DFT results

compound  space group  case  functional  remark  result
Al5PBi2Sb2  I-4m2  -  MACE-MPA-0 (machine-learned potential)  -  shear modulus (Hill average) 21.81 GPa; Young's modulus (Hill average) 57.96 GPa; elastic constant C11 85.75 GPa; elastic constant C12 32.76 GPa; elastic constant C13 48.11 GPa; elastic constant C33 78.63 GPa
FeCo9Pd2  P3m1  -  PET-OMat-S (machine-learned potential)  -  shear modulus (Hill average) 82.84 GPa; Young's modulus (Hill average) 210.5 GPa; elastic constant C11 280.8 GPa; elastic constant C12 109.8 GPa; elastic constant C13 75.05 GPa; elastic constant C33 294.1 GPa
Ca2AsH  P4/nmm  lattice fixed to that of Ca2SbH  r2SCAN  -  shear modulus (Hill average) 14.18 GPa; Young's modulus (Hill average) 36.39 GPa; elastic constant C11 38.77 GPa; elastic constant C12 35.04 GPa; elastic constant C13 8.35 GPa
Cu2Mn2TeO6  C2/m  -  PET-OMat-S (machine-learned potential)  not the ground state  shear modulus (Hill average) 26.96 GPa; Young's modulus (Hill average) 72.49 GPa; Poisson's ratio (Hill average) 0.344; longitudinal speed of sound in a polycrystal 4.870 km/s; transverse speed of sound in a polycrystal 2.373 km/s; elastic Debye temperature 325.3 K
LiLa2AuO2S2  P-4m2  -  PBEsol+D3  -  shear modulus (Hill average) 35.42 GPa; Young's modulus (Hill average) 93.06 GPa; elastic constant C11 164.5 GPa; elastic constant C12 55.97 GPa; elastic constant C13 57.79 GPa
cubic antiperovskite Ca3GeO  Pm-3m  -  MACE-MPA-0 (machine-learned potential)  -  shear modulus (Hill average) 46.25 GPa; Young's modulus (Hill average) 110.8 GPa; elastic constant C11 114.8 GPa; elastic constant C12 34.35 GPa; elastic constant C44 50.78 GPa; Poisson's ratio (Hill average) 0.198
ZrAuSb  Pnma  -  PET-OMat-S (machine-learned potential)  -  shear modulus (Hill average) 26.33 GPa; Young's modulus (Hill average) 72.16 GPa; Poisson's ratio (Hill average) 0.370; longitudinal speed of sound in a polycrystal 3.517 km/s; transverse speed of sound in a polycrystal 1.597 km/s; elastic Debye temperature 191.3 K
Ag3VS3Te  R3m  -  SevenNet-l3i5 (machine-learned potential)  -  shear modulus (Hill average) 6.03 GPa; Young's modulus (Hill average) 16.66 GPa; elastic constant C11 37.93 GPa; elastic constant C12 22.95 GPa; elastic constant C13 18.06 GPa; elastic constant C33 24.62 GPa
Ag2CuAl3  P4/mmm  lattice fixed to that of Rh2CuAl3  SevenNet-l3i5 (machine-learned potential)  -  shear modulus (Hill average) 27.29 GPa; Young's modulus (Hill average) 77.98 GPa; elastic constant C11 182.7 GPa; elastic constant C12 175.7 GPa; elastic constant C13 182.3 GPa; elastic constant C33 224.1 GPa
Li2NbVTe4  P-6m2  -  PET-OMat-S (machine-learned potential)  -  shear modulus (Hill average) 32.87 GPa; Young's modulus (Hill average) 78.51 GPa; elastic constant C11 80.42 GPa; elastic constant C12 19.28 GPa; elastic constant C13 26.57 GPa; elastic constant C33 79.51 GPa
LaNiO6Br  P312  lattice fixed to that of LaNiO6I  HISS  -  shear modulus (Hill average) 54.59 GPa; Young's modulus (Hill average) 140.3 GPa; elastic constant C11 205.6 GPa; elastic constant C12 82.98 GPa; elastic constant C13 59.09 GPa; elastic constant C33 172.8 GPa
Cd4AgAl3  P4/mmm  -  PET-MAD-S 1.6 (machine-learned potential)  -  shear modulus (Hill average) 18.87 GPa; Young's modulus (Hill average) 52.13 GPa; elastic constant C11 102.1 GPa; elastic constant C12 67.54 GPa; elastic constant C13 51.86 GPa; elastic constant C33 114.3 GPa
LiNaBi2Te4  P2/m  -  PET-MAD-S 1.6 (machine-learned potential)  -  shear modulus (Hill average) 17.77 GPa; Young's modulus (Hill average) 44.24 GPa; Poisson's ratio (Hill average) 0.245; longitudinal speed of sound in a polycrystal 2.888 km/s; transverse speed of sound in a polycrystal 1.679 km/s; elastic Debye temperature 175.5 K
RbCoCrF6  P312  -  PET-OMat-S (machine-learned potential)  -  shear modulus (Hill average) 15.10 GPa; Young's modulus (Hill average) 39.59 GPa; elastic constant C11 71.44 GPa; elastic constant C12 35.83 GPa; elastic constant C13 20.23 GPa; elastic constant C33 39.50 GPa
Ta6InSn  Pm-3  -  SevenNet-l3i5 (machine-learned potential)  -  shear modulus (Hill average) 40.66 GPa; Young's modulus (Hill average) 113.2 GPa; elastic constant C11 277.8 GPa; elastic constant C12 122.1 GPa; elastic constant C44 25.50 GPa; Poisson's ratio (Hill average) 0.392
HfTiNi2Si2  R3m  -  PBEsol  -  shear modulus (Hill average) 96.72 GPa; Young's modulus (Hill average) 243.6 GPa; elastic constant C11 300.3 GPa; elastic constant C12 102.1 GPa; elastic constant C13 103.2 GPa